Mn$_3$Ni$_2$ (Immm) / HSE06 (remark: doubtful) / E$_f$: 0.0 eV per atom
Ag$_2$InAlTe$_2$Se$_2$ (P1) / LDA (remark: doubtful: it includes the strain energy of another functional's geometry) / E$_f$: -0.3 eV per atom
CuSbS (Pmn2$_1$) / HSE06 (remark: doubtful: it includes the strain energy of another functional's geometry) / E$_f$: -0.1 eV per atom
Sc$_2$SeP (R$\bar{3}$m) / PBEsol / E$_f$: -1.7 eV per atom
Ba2Sb2O5 (P21/c) / LDA / E$_f$: -2.4 eV per atom
CsRbK$_2$BeAs$_2$ (R3m) / TPSS (remark: doubtful: it includes the strain energy of another functional's geometry) / E$_f$: -0.4 eV per atom
GaAlSb$_2$ (I$\bar{4}$2d) / mBEEF / E$_f$: -0.2 eV per atom
Li$_6$SbAs (P4/nmm), 2 + 2 superlattice / r2SCAN / E$_f$: -0.8 eV per atom
silver nitrate (AgNO$_3$) (R$\bar{3}$c) / MACE-MPA-0+D3(BJ) (machine-learned potential) / E$_f$: -0.5 eV per atom; vs expt.: AgNO3 (Pbca): formation enthalpy -124.4 kJ/mol (298 K)
YIrNiP2 (I-4m2) / r2SCAN / E$_f$: -1.0 eV per atom
Zn$_6$S$_3$Te$_2$Se (C2) / PBEsol / E$_f$: -0.6 eV per atom
Ca3Lu4O9 (R32) / MS0 (remark: doubtful: it includes the strain energy of another functional's geometry) / E$_f$: -3.4 eV per atom
LaBiO$_4$ (I4$_1$/a) / MS-B86bl / E$_f$: -1.9 eV per atom
Mg$_2$BiSbO$_6$ (R$\bar{3}$) / SevenNet-0 (machine-learned potential) / E$_f$: -1.9 eV per atom
BeZnTe$_2$ (Cm) / PBEsol / E$_f$: -0.4 eV per atom
GeHfO3 (P21/m) / TPSS / E$_f$: -2.6 eV per atom
Sc$_2$YGaN$_4$ (R3m) / r2SCAN / E$_f$: -1.6 eV per atom
BiSnSbTe$_4$ (R3m) / HSE06 (remark: doubtful: it includes the strain energy of another functional's geometry) / E$_f$: -0.2 eV per atom
MgHg$_2$SSe$_2$ (P3m1) / WC / E$_f$: -0.7 eV per atom
In2Al2Sb3As (P-4m2) / r2SCAN / E$_f$: -0.3 eV per atom
MgCdHg2Se4 (I-42m) / MS-B86bl (remark: doubtful: it includes the strain energy of another functional's geometry) / E$_f$: -0.5 eV per atom
Ti6BSb2 (P-62m) / HSE06 / E$_f$: -0.6 eV per atom
CaCo$_3$SnGe (P$\bar{6}$m2) / PBEsol / E$_f$: -0.2 eV per atom
ScPdCu4 (F-43m) / r2SCAN+rVV10 / E$_f$: -0.4 eV per atom
Y6Ge2TeSe3 (C2) / HSE06 / E$_f$: -1.7 eV per atom
TiIrAgCu (F$\bar{4}$3m) / PET-OMAD-S (machine-learned potential) / E$_f$: -0.2 eV per atom
RbKSe6At2 (R3) / PBEsol / E$_f$: -0.3 eV per atom
Mo$_2$Co$_3$Cu (P$\bar{6}$m2) / MACE-MPA-0 (machine-learned potential) / E$_f$: 0.2 eV per atom
AgRhPt$_2$Al$_4$ (P4mm) / r2SCAN / E$_f$: -0.8 eV per atom
Mg$_3$Sc$_4$Ru (P4/mmm) / vdW-DF-cx (remark: doubtful: it includes the strain energy of another functional's geometry) / E$_f$: -0.2 eV per atom
HfVCSi (Pmn2$_1$) / PET-MAD-S 1.6 (machine-learned potential) / E$_f$: -0.5 eV per atom
HfZrPd$_2$Cu$_2$Al$_2$ (P$\bar{4}$m2) / HSE06 (remark: doubtful: it includes the strain energy of another functional's geometry) / E$_f$: -0.7 eV per atom